Na2ScO6I (space group R-3) by PBEsol → mean atomic volume 11.7 Å^3/atom